Simulation summary

[vdW-DF-cx] Na3VB6O13 [P212121, #19]: enthalpy of formation = -2.4 eV per atom
[vdW-DF-cx] rock-salt calcium telluride: enthalpy of formation = -1.7 eV per atom; vs lab value: formation enthalpy = -65 kcal/mol (NaCl type, 298 K)
[GGA-PBEsol] spinel cadmium chromium sulfide: enthalpy of formation = -0.7 eV per atom
[BEEF-vdW] KCu4AsS4 [P21, #4]: enthalpy of formation = -0.4 eV per atom
[r²SCAN] Mg3Al2Si3O12 garnet: enthalpy of formation = -3.1 eV per atom; vs lab value: formation enthalpy = -6286.5 kJ/mol (pyrope, 298.15 K)
[r2SCAN+D4] defect chalcopyrite cadmium indium telluride: enthalpy of formation = -0.5 eV per atom
[rev-vdW-DF2] ReO3-type scandium fluoride: enthalpy of formation = -4.1 eV per atom; vs lab value: formation enthalpy = -1629.2 kJ/mol (298 K)
[vdW-DF2] TlAgSe2 [P-31m, #162]: enthalpy of formation = 0.0 eV per atom
[HSE] Nb2AlC MAX phase [P63/mmc]: enthalpy of formation = -0.7 eV per atom
[GGA-PBE] Gd5Si3 [P63/mcm]: enthalpy of formation = -0.7 eV per atom
[GGA-PBEsol] YNiSb [F-43m, #216]: enthalpy of formation = -0.9 eV per atom
[r2SCAN0] Bi4O3(BO3)2 [P21/c]: enthalpy of formation = -1.7 eV per atom
[r2SCANh] MgCr2O4 (magnesium chromite) [Fd-3m, #227]: enthalpy of formation = -2.7 eV per atom; vs lab value: formation enthalpy = -418.54 kcal/mol (298 K)
[r²SCAN] Pd2Al [Pnma]: enthalpy of formation = -0.8 eV per atom
[PBE+D3] Rh2Si [Pnma, #62]: enthalpy of formation = -0.8 eV per atom
[BLYP] Ba3Er2P4S16 [Pbcn]: enthalpy of formation = -1.2 eV per atom
[PET-OMat (a learned potential that was trained on PBE), at its own relaxed structure and not DFT's] η-TiNi3: enthalpy of formation = -0.5 eV per atom; vs lab value: formation enthalpy = -140.3 kJ/mol, or -0.3635 eV/atom
[revTPSS] CrF2 (chromium(II) fluoride) [P21/c, #14]: enthalpy of formation = -2.2 eV per atom; vs lab value: formation enthalpy = -778 kJ/mol (298 K)
[BLYP] thenardite-type cadmium orthosilicate: enthalpy of formation = -1.9 eV per atom
[r2SCAN, corrected for spin-orbit coupling] AuGa2 [Fm-3m, #225]: enthalpy of formation = -0.3 eV per atom
[BEEF-vdW] α-potassium lutetium tungstate: enthalpy of formation = -2.6 eV per atom
[PBE+D3] Mn3Sn [P63/mmc, #194]: enthalpy of formation = 0.1 eV per atom
[r²SCAN] galena (lead sulfide) [Fm-3m, #225]: enthalpy of formation = -0.7 eV per atom; vs lab value: formation enthalpy = -100.4 kJ/mol, or -0.5203 eV/atom (298 K)
[optB88-vdW] Ba6Al4(B6O13)(B6O14)(BO3)2 [P-1, #2]: enthalpy of formation = -3.0 eV per atom